Relaxed structures from a DFT study of C on Ga's site at the Ga core of the Frank partial of vacancy type in GaAs (F-43m)

They can include metastable forms and reference structures, such as a clean host or a free molecule. Learned potentials proposed many of the starting structures, and made any amorphous part.

The defect in the dipole's cell (As308CGa307, charge +1), relaxed in r2SCAN:
616
Lattice="21.3215 -21.2769 -1.8854 20.0624 21.2769 1.9412 0 0 16.0337" pbc="T T T"
As 23.964 -11.879 0.049
Ga 26.284 -11.051 0.027
As 26.286 -8.595 0.031
Ga 28.534 -7.633 0.005
As 33.072 -7.45 0.03
Ga 7.865 -6.646 0.043
As 28.545 -5.231 0.018
Ga 24.036 -4.471 0.038
As 7.916 -4.176 0.031
Ga 30.548 -3.806 0.034
As 35.289 -3.736 0.048
Ga 10.28 -3.621 -0.032
Ga 3.356 -2.961 0.03
As 24.261 -1.974 0.032
Ga 29.411 -1.702 0.04
C 26.171 -1.272 0.019
As 3.501 -0.475 0.042
As 37.72 -0.356 0.048
As 19.109 -18.344 0.091
Ga 21.496 -17.582 0.093
As 21.582 -15.119 0.071
Ga 23.939 -14.342 0.059
Ga 16.944 -14.101 0.075
As 17.001 -11.633 0.069
Ga 19.349 -10.938 0.063
Ga 12.424 -10.413 0.076
As 19.387 -8.481 0.061
As 12.443 -7.957 0.088
Ga 21.711 -7.722 0.051
Ga 14.81 -7.394 0.058
Ga 35.279 -6.261 0.051
As 21.728 -5.257 0.051
As 14.845 -4.961 0.06
Ga 17.189 -4.328 0.065
Ga 37.648 -2.852 0.055
As 17.254 -1.909 0.088
Ga 19.566 -1.17 0.067
Ga 12.708 -0.596 0.095
Ga 14.951 2.121 0.216
As 12.598 1.737 0.871
As 27.348 -1.884 1.61
Ga 9.468 7.579 1.784
Ga 27.303 -4.361 1.898
As 7.359 6.187 1.937
As 14.088 7.664 1.923
As 9.527 10.042 1.874
As 16.305 11.029 1.949
Ga 11.683 11.338 1.911
Ga 27.458 -14.291 2.034
As 27.472 -11.787 2.04
Ga 29.681 -10.618 2.018
As 22.823 -8.594 2.05
As 29.759 -8.152 2.031
Ga 25.127 -7.794 2.028
Ga 31.892 -6.779 2.034
As 25.101 -5.346 2.03
As 31.904 -4.267 2.01
As 4.507 -3.841 2.033
Ga 6.896 -3.171 2.034
Ga 34.072 -2.931 2.046
As 20.724 -2.016 2.044
As 7.176 -0.655 2.023
As 34.087 -0.313 2.041
Ga 4.817 0.315 2.021
Ga 31.896 0.96 2.021
Ga 25.295 1.849 2.004
As 4.97 2.818 2.01
As 32.152 3.448 2.025
Ga 7.376 3.607 2.017
Ga 34.538 4.026 2.022
As 25.313 4.275 1.993
As 18.533 4.525 2.044
Ga 27.642 4.896 2.021
Ga 20.82 5.304 2.026
As 34.647 6.512 2.012
As 27.72 7.33 2.003
As 20.844 7.741 1.992
Ga 30.096 7.843 2.004
Ga 23.162 8.465 1.995
Ga 16.335 8.587 1.962
As 30.12 10.303 1.997
As 23.189 10.909 1.982
Ga 25.528 11.593 1.989
Ga 18.612 11.865 1.964
As 25.563 14.042 1.978
As 18.637 14.321 1.955
Ga 20.979 15.098 1.966
As 21.047 17.559 1.959
As 22.683 -18.409 2.102
Ga 17.943 -17.488 2.092
As 25.118 -15.148 2.066
As 18.061 -15.011 2.079
Ga 20.422 -14.279 2.076
As 20.473 -11.816 2.066
As 13.548 -11.336 2.07
Ga 22.806 -11.052 2.052
Ga 15.899 -10.714 2.073
As 15.923 -8.264 2.073
As 8.959 -7.575 2.053
Ga 18.269 -7.618 2.066
Ga 11.308 -6.968 2.063
As 18.295 -5.182 2.07
As 11.325 -4.483 2.069
Ga 20.605 -4.448 2.059
Ga 13.733 -4.115 2.066
As 13.715 -1.719 2.076
Ga 23.028 -1.226 2.052
Ga 16.093 -1.074 2.081
Ga 38.959 0.454 2.051
As 22.963 1.187 2.055
As 16.253 1.319 2.092
Ga 18.518 2.097 2.062
Ga 13.989 5.269 2.126
As 11.565 4.754 2.536
As 12.742 1.501 3.387
As 10.845 6.895 3.661
As 28.435 -5.088 3.948
Ga 26.391 -1.228 3.905
Ga 12.895 8.288 3.906
As 12.887 10.722 3.925
As 15.148 14.252 3.946
As 19.975 20.873 3.949
Ga 26.274 -11.032 4.04
As 26.277 -8.566 4.037
As 12.451 -7.936 4.044
Ga 28.485 -7.513 3.988
As 33.068 -7.454 4.043
Ga 24.002 -4.54 4.044
Ga 30.541 -3.881 3.966
Ga 3.357 -2.965 4.03
As 24.128 -2.108 4.049
Ga 19.588 -1.164 4.049
As 3.506 -0.48 4.001
Ga 1.169 0.394 3.996
Ga 35.374 0.525 4.037
As 26.41 1.144 4.042
Ga 15.038 2.117 4.027
As 8.553 2.614 4.046
As 35.621 3.053 4.031
Ga 3.751 3.65 3.996
As 21.913 4.454 4.038
Ga 31.131 4.479 4.035
Ga 24.232 5.146 4.019
Ga 17.428 5.35 4.047
As 31.214 6.935 4.016
Ga 33.578 7.483 4.018
As 24.279 7.585 3.989
As 17.436 7.782 3.987
Ga 26.611 8.258 3.986
Ga 19.734 8.585 3.998
As 26.642 10.694 3.985
As 19.748 11.033 3.975
Ga 29.015 11.241 3.997
Ga 15.13 11.774 3.953
Ga 22.078 11.787 3.983
As 22.122 14.245 3.973
Ga 24.475 14.961 3.984
Ga 17.468 15.128 3.958
As 17.505 17.597 3.95
Ga 19.876 18.395 3.959
As 19.113 -18.341 4.1
Ga 21.5 -17.582 4.106
As 21.582 -15.117 4.083
Ga 23.938 -14.338 4.073
Ga 16.953 -14.099 4.082
As 23.96 -11.871 4.06
As 17.003 -11.635 4.075
Ga 19.348 -10.947 4.072
Ga 12.439 -10.39 4.059
As 19.378 -8.496 4.069
Ga 21.699 -7.754 4.059
Ga 14.815 -7.367 4.084
Ga 7.859 -6.643 4.058
Ga 35.275 -6.26 4.06
As 21.707 -5.308 4.06
As 14.842 -4.931 4.093
Ga 17.192 -4.32 4.076
As 7.902 -4.169 4.063
As 35.282 -3.732 4.053
Ga 37.643 -2.848 4.065
As 17.269 -1.902 4.062
Ga 12.712 -0.786 4.134
As 37.717 -0.352 4.054
Ga 8.25 0.109 4.148
As 30.57 0.536 4.072
As 19.557 1.265 4.093
Ga 21.847 2.028 4.063
As 28.743 4.118 4.05
As 15.166 4.511 4.087
Ga 10.27 -3.645 4.176
Ga 11.025 3.098 4.251
Ga 29.718 -1.663 4.393
As 10.357 -1.226 4.815
Ga 28.616 1.834 4.809
Ga 9.554 7.335 5.788
As 9.593 9.89 5.836
Ga 29.697 -10.632 5.945
As 7.347 6.15 5.901
As 13.991 7.534 5.941
Ga 11.681 11.321 5.927
Ga 27.492 -14.305 6.046
As 27.483 -11.793 6.034
As 29.734 -8.137 5.981
Ga 25.143 -7.759 6.046
Ga 31.868 -6.772 6.031
As 25.148 -5.305 6.046
Ga 27.401 -4.365 6.019
As 31.863 -4.241 6.021
As 4.472 -3.858 6.043
As 27.742 -1.933 5.989
Ga 4.67 0.336 6.031
Ga 25.224 1.911 6.031
As 4.953 2.82 6
As 32.174 3.452 6.041
Ga 7.376 3.6 6.018
Ga 34.55 4.04 6.037
As 25.35 4.334 6.026
Ga 27.677 5.062 6.032
Ga 20.807 5.295 6.044
As 34.658 6.523 6.026
As 27.714 7.456 6.015
As 20.858 7.733 5.998
Ga 30.109 7.887 6.012
Ga 16.249 8.519 5.982
Ga 23.176 8.458 5.995
As 30.135 10.337 6.006
As 23.194 10.903 5.986
As 16.281 10.983 5.964
Ga 25.535 11.573 5.997
Ga 18.592 11.842 5.976
As 25.564 14.027 5.99
As 18.627 14.305 5.965
Ga 20.973 15.088 5.974
As 21.045 17.552 5.964
As 22.694 -18.405 6.114
Ga 17.948 -17.484 6.102
As 25.136 -15.145 6.074
As 18.065 -15.004 6.09
Ga 20.424 -14.273 6.086
As 20.478 -11.809 6.077
As 13.54 -11.309 6.078
Ga 22.811 -11.041 6.066
Ga 15.901 -10.724 6.079
As 22.837 -8.581 6.063
As 15.926 -8.28 6.077
As 8.975 -7.578 6.061
Ga 18.268 -7.624 6.075
Ga 11.359 -7.093 6.077
As 18.293 -5.189 6.077
As 11.413 -4.666 6.083
Ga 20.604 -4.458 6.066
Ga 13.747 -4.01 6.1
Ga 6.838 -3.173 6.065
Ga 34.067 -2.933 6.05
As 20.684 -2.024 6.068
As 13.866 -1.567 6.139
Ga 22.996 -1.255 6.055
Ga 16.216 -1.03 6.083
As 6.928 -0.641 6.084
As 34.14 -0.318 6.051
Ga 38.97 0.455 6.059
Ga 31.979 0.936 6.061
As 22.947 1.169 6.051
As 16.053 1.372 6.133
Ga 18.383 2.111 6.08
As 18.508 4.536 6.069
Ga 13.895 5.085 6.074
As 12.103 3.446 6.385
As 10.389 -1.19 7.343
Ga 28.627 1.845 7.28
As 10.698 6.879 7.846
Ga 12.826 8.213 7.938
As 12.868 10.677 7.939
Ga 26.283 -11.035 8.044
As 26.281 -8.574 8.048
Ga 28.52 -7.595 8.024
As 33.049 -7.426 8.049
As 28.486 -5.18 8.037
As 7.917 -4.176 8.049
Ga 10.28 -3.62 7.985
Ga 3.357 -2.961 8.047
Ga 26.399 -1.184 8.042
Ga 8.338 0.205 7.964
Ga 1.167 0.397 8.035
As 30.558 0.522 8.04
As 26.41 1.181 8.033
As 8.586 2.825 8.046
As 35.63 3.055 8.04
Ga 3.771 3.654 8.004
As 28.748 4.133 8.022
As 21.924 4.449 8.04
Ga 31.133 4.511 8.023
Ga 24.229 5.183 8.016
As 31.216 6.959 8.02
Ga 33.579 7.505 8.025
As 24.275 7.61 8.014
As 17.448 7.78 7.981
Ga 26.614 8.264 8.039
Ga 19.743 8.583 7.992
As 26.642 10.696 8.015
As 19.751 11.029 7.981
Ga 29.012 11.244 8.011
Ga 15.109 11.761 7.959
Ga 22.081 11.775 7.991
As 15.138 14.248 7.955
As 22.115 14.233 7.981
Ga 24.464 14.948 7.989
Ga 17.463 15.127 7.965
As 17.504 17.599 7.958
Ga 19.882 18.399 7.966
As 20 20.877 7.956
As 19.112 -18.34 8.109
Ga 21.498 -17.578 8.111
As 21.584 -15.115 8.09
Ga 23.941 -14.336 8.076
Ga 16.954 -14.093 8.094
As 23.967 -11.871 8.066
As 17.004 -11.63 8.087
Ga 19.349 -10.944 8.081
Ga 12.43 -10.404 8.096
As 19.381 -8.494 8.079
As 12.446 -7.95 8.107
Ga 21.701 -7.75 8.068
Ga 14.813 -7.389 8.076
Ga 7.867 -6.647 8.062
Ga 35.267 -6.252 8.068
As 21.714 -5.303 8.068
As 14.848 -4.957 8.078
Ga 24.015 -4.541 8.056
Ga 17.192 -4.326 8.082
Ga 30.549 -3.905 8.051
As 35.267 -3.724 8.066
Ga 37.637 -2.848 8.072
As 24.144 -2.106 8.053
As 17.257 -1.908 8.104
Ga 29.59 -1.683 8.051
Ga 19.57 -1.171 8.083
Ga 12.712 -0.595 8.111
As 3.501 -0.474 8.059
As 37.721 -0.352 8.065
Ga 35.38 0.527 8.06
As 19.566 1.259 8.051
Ga 21.86 2.018 8.053
As 15.109 4.525 8.117
Ga 17.386 5.35 8.079
Ga 14.95 2.12 8.232
Ga 10.723 4.368 8.161
As 12.596 1.738 8.885
Ga 9.461 7.599 9.8
As 14.091 7.663 9.939
As 9.509 10.07 9.89
Ga 11.671 11.354 9.928
Ga 29.669 -10.588 10.041
As 4.508 -3.841 10.049
As 7.177 -0.655 10.04
Ga 4.817 0.317 10.037
Ga 31.92 1.048 10.03
Ga 25.283 1.949 10.047
As 4.97 2.821 10.027
As 32.177 3.514 10.034
Ga 7.376 3.611 10.034
Ga 34.564 4.049 10.041
As 25.306 4.351 10.045
Ga 20.825 5.306 10.041
As 7.359 6.195 9.954
As 34.66 6.53 10.031
As 27.729 7.347 10.03
As 20.847 7.741 10.01
Ga 30.104 7.864 10.031
Ga 23.167 8.458 10.023
Ga 16.338 8.586 9.978
As 30.124 10.319 10.019
As 23.193 10.905 10.004
As 16.308 11.028 9.966
Ga 25.531 11.591 10.011
Ga 18.615 11.865 9.981
As 25.565 14.04 9.997
As 18.638 14.32 9.971
Ga 20.981 15.096 9.982
As 21.048 17.558 9.975
As 22.683 -18.407 10.119
Ga 17.944 -17.488 10.112
As 25.118 -15.144 10.084
As 18.063 -15.01 10.099
Ga 20.425 -14.276 10.095
Ga 27.458 -14.284 10.051
As 20.478 -11.813 10.085
As 27.469 -11.777 10.057
As 13.544 -11.34 10.089
Ga 22.813 -11.045 10.074
Ga 15.896 -10.718 10.091
As 22.837 -8.585 10.07
As 15.92 -8.267 10.091
As 29.723 -8.109 10.069
Ga 25.144 -7.766 10.06
As 8.959 -7.575 10.074
Ga 18.266 -7.623 10.083
Ga 11.308 -6.968 10.082
Ga 31.869 -6.771 10.064
As 25.146 -5.311 10.063
As 18.294 -5.185 10.086
As 11.326 -4.483 10.087
Ga 20.606 -4.454 10.073
Ga 27.4 -4.377 10.065
As 31.861 -4.243 10.083
Ga 13.733 -4.114 10.084
Ga 6.897 -3.17 10.051
Ga 34.051 -2.918 10.067
As 20.707 -2.019 10.075
As 27.719 -1.942 10.099
As 13.717 -1.718 10.094
Ga 23.013 -1.247 10.058
Ga 16.097 -1.075 10.1
As 34.081 -0.288 10.054
Ga 38.962 0.457 10.068
As 22.982 1.177 10.057
As 16.253 1.318 10.107
Ga 18.518 2.095 10.075
As 18.538 4.524 10.06
Ga 27.652 4.914 10.054
Ga 13.989 5.269 10.143
As 11.563 4.76 10.553
As 12.742 1.503 11.401
Ga 29.697 -1.66 11.679
As 10.842 6.904 11.671
Ga 12.894 8.292 11.919
As 12.885 10.727 11.935
Ga 3.357 -2.963 12.045
As 3.506 -0.478 12.017
Ga 1.169 0.395 12.012
As 30.563 0.535 12.021
Ga 15.037 2.115 12.042
Ga 3.751 3.653 12.013
As 31.209 6.927 12.038
Ga 33.573 7.477 12.039
As 24.279 7.585 12.032
As 17.438 7.781 12.003
Ga 26.614 8.251 12.018
Ga 19.735 8.585 12.015
As 26.643 10.688 12.01
As 19.75 11.032 11.992
Ga 29.014 11.24 12.021
Ga 15.13 11.776 11.966
Ga 22.079 11.787 12.001
As 22.123 14.245 11.99
As 15.145 14.254 11.956
Ga 24.476 14.961 12.001
Ga 17.467 15.129 11.971
As 17.503 17.598 11.962
Ga 19.875 18.396 11.972
As 19.976 20.874 11.965
As 19.111 -18.343 12.12
Ga 21.499 -17.583 12.124
As 21.582 -15.118 12.102
Ga 23.938 -14.339 12.092
Ga 16.939 -14.112 12.1
As 23.96 -11.872 12.081
As 16.994 -11.646 12.092
Ga 19.341 -10.954 12.089
Ga 26.274 -11.034 12.064
Ga 12.43 -10.403 12.079
As 26.277 -8.567 12.069
As 19.373 -8.503 12.086
As 12.445 -7.947 12.063
Ga 21.694 -7.76 12.075
Ga 28.485 -7.515 12.081
As 33.068 -7.452 12.057
Ga 14.809 -7.374 12.102
Ga 7.858 -6.643 12.077
Ga 35.276 -6.259 12.07
As 21.701 -5.313 12.076
As 28.436 -5.092 12.138
As 14.839 -4.936 12.11
Ga 23.997 -4.546 12.067
Ga 17.188 -4.324 12.092
As 7.901 -4.168 12.08
Ga 30.534 -3.869 12.131
As 35.282 -3.732 12.061
Ga 37.644 -2.848 12.077
As 24.116 -2.115 12.068
As 17.267 -1.905 12.087
Ga 19.585 -1.166 12.078
As 37.719 -0.352 12.068
Ga 35.376 0.524 12.051
As 26.389 1.13 12.051
As 19.554 1.263 12.105
Ga 21.844 2.028 12.052
As 8.554 2.615 12.061
As 35.623 3.052 12.051
As 28.74 4.089 12.078
As 15.167 4.509 12.102
As 21.912 4.454 12.054
Ga 31.126 4.47 12.065
Ga 24.231 5.147 12.083
Ga 17.429 5.348 12.06
Ga 10.269 -3.645 12.193
Ga 26.379 -1.241 12.194
Ga 12.712 -0.784 12.151
Ga 8.25 0.11 12.164
Ga 11.025 3.1 12.266
As 10.356 -1.226 12.832
Ga 28.592 1.795 12.821
Ga 9.553 7.336 13.798
As 9.594 9.891 13.842
As 7.347 6.15 13.915
Ga 11.682 11.323 13.939
Ga 29.711 -10.662 13.967
As 29.772 -8.18 14.018
Ga 4.669 0.336 14.047
As 4.953 2.82 14.016
As 32.151 3.381 14.048
Ga 7.376 3.599 14.033
As 34.642 6.499 14.044
As 27.707 7.412 14.041
As 13.99 7.533 13.952
As 20.856 7.732 14.016
Ga 30.098 7.861 14.038
Ga 16.248 8.519 13.995
Ga 23.171 8.465 14.023
As 30.126 10.317 14.027
As 23.191 10.908 14.008
As 16.281 10.982 13.976
Ga 25.534 11.574 14.016
Ga 18.591 11.842 13.991
As 25.563 14.028 14.008
As 18.627 14.305 13.979
Ga 20.972 15.09 13.988
As 21.045 17.554 13.978
As 22.694 -18.408 14.131
Ga 17.938 -17.491 14.12
As 25.136 -15.149 14.091
As 18.057 -15.012 14.107
Ga 20.416 -14.28 14.103
Ga 27.493 -14.312 14.062
As 20.469 -11.817 14.094
As 27.487 -11.804 14.051
As 13.521 -11.342 14.095
Ga 22.801 -11.052 14.086
Ga 15.883 -10.743 14.096
As 22.82 -8.594 14.082
As 15.916 -8.295 14.093
Ga 25.123 -7.793 14.076
As 8.972 -7.583 14.078
Ga 18.26 -7.631 14.091
Ga 11.356 -7.097 14.094
Ga 31.889 -6.773 14.059
As 25.097 -5.345 14.079
As 18.286 -5.195 14.093
As 11.411 -4.669 14.1
Ga 20.596 -4.458 14.08
As 31.901 -4.257 14.088
Ga 13.745 -4.012 14.116
As 4.47 -3.856 14.058
Ga 6.837 -3.171 14.081
Ga 34.087 -2.945 14.07
As 20.693 -2.027 14.098
Ga 23.001 -1.237 14.062
Ga 16.212 -1.031 14.103
As 6.927 -0.64 14.1
As 34.148 -0.341 14.061
Ga 38.969 0.453 14.076
Ga 31.951 0.838 14.056
As 22.915 1.177 14.055
As 16.052 1.371 14.149
Ga 25.217 1.816 14.07
Ga 18.382 2.112 14.095
Ga 34.523 4.013 14.055
As 25.351 4.261 14.077
As 18.503 4.536 14.086
Ga 27.668 5.009 14.07
Ga 13.895 5.084 14.088
Ga 20.803 5.292 14.06
Ga 27.3 -4.361 14.182
As 13.862 -1.568 14.157
As 12.105 3.443 14.4
As 27.357 -1.89 14.475
Ga 28.576 1.654 15.298
As 10.387 -1.19 15.359
As 10.7 6.874 15.856
Ga 12.827 8.21 15.95
As 12.871 10.673 15.948
Ga 8.337 0.205 15.98
As 26.334 0.78 16.044
Ga 3.771 3.65 16.021
As 28.676 3.982 16.046
Ga 31.075 4.404 16.037
Ga 24.227 5.165 16.035
As 31.179 6.877 16.035
Ga 33.544 7.463 16.041
As 24.273 7.596 16.031
As 17.444 7.782 15.998
Ga 19.739 8.583 16.009
As 26.638 10.689 16.03
As 19.748 11.029 15.997
Ga 29.008 11.237 16.027
Ga 15.11 11.76 15.972
Ga 22.075 11.783 16.007
As 15.142 14.246 15.965
As 22.112 14.238 15.997
Ga 24.461 14.951 16.005
Ga 17.465 15.127 15.979
As 17.507 17.598 15.97
Ga 19.883 18.399 15.981
As 20 20.877 15.972
Ga 1.166 0.395 16.052
As 30.554 0.433 16.05
Ga 35.374 0.514 16.076
As 19.559 1.259 16.069
Ga 21.85 2.019 16.072
As 8.586 2.823 16.061
As 35.62 3.041 16.057
As 21.917 4.449 16.058
As 15.107 4.526 16.133
Ga 17.383 5.352 16.096
Ga 26.609 8.255 16.052
Ga 10.725 4.365 16.175
